{"formula": "HfSiO4", "sg": "I41/amd", "case": "(110) surface, 4.7 Å film", "xc": "HSE06@PBE", "E_vac − E_VBM [eV]": 9.12}
{"formula": "Hg2P3Cl", "sg": "C2/c, No. 15", "case": "(001) face, 3.7 Å thick", "xc": "PBEsol", "E_vac − E_VBM [eV]": 5.35}
{"formula": "SnGeSeTe", "sg": "R3m, No. 160", "case": "(11-20) face, 6.3 Å thick", "xc": "r2SCAN", "surface energy σ [J m⁻²]": 0.35}
{"formula": "KNaBi8O12I2", "sg": "Immm, No. 71", "xc": "PBEsol", "ρ [g/cm³]": 6.023, "average nearest-neighbor distance [Å]": 2.350, "lattice parameter a [Å]": 6.020, "b-axis length [Å]": 10.43, "lattice constant c [Å]": 19.14, "mean interatomic distance between potassium and its 12 nearest neighbouring atoms [Å]": 3.441}
{"formula": "chalcopyrite cadmium germanium diarsenide", "observed": "a = 5.943, c = 11.217 Å (tetragonal)", "xc": "r2SCAN", "lattice parameter a [Å]": 5.991, "lattice constant c [Å]": 11.28}
{"formula": "NbWAl10", "sg": "P312", "case": "neutral Nb-on-Al antisite (site 1 of 5), 36-atom cell, from the pure elements", "xc": "LDA", "remark": "doubtful: it includes the strain energy of another functional's geometry", "ΔEf [eV]": -0.79}
{"formula": "LaLuY2O6", "sg": "P3m1, No. 156", "xc": "RPBE", "remark": "doubtful: it includes the strain energy of another functional's geometry", "alloy formation enthalpy from the P3m1 parent compounds LaYO3 and LuYO3 [meV atom⁻¹]": 23.99}
{"formula": "ZrSn2S5Se", "sg": "P3m1, No. 156", "case": "As dopant on a Se site (As_Se), 1 out of 4", "xc": "PBE+D3(BJ)", "remark": "doubtful: the moment doesn't fit the electron count, so bands are partly filled on this k-mesh", "total magnetization of the cell [Bohr magnetons]": 0.778, "maximum spin magnetic moment on a single atom [Bohr magnetons]": 0.203}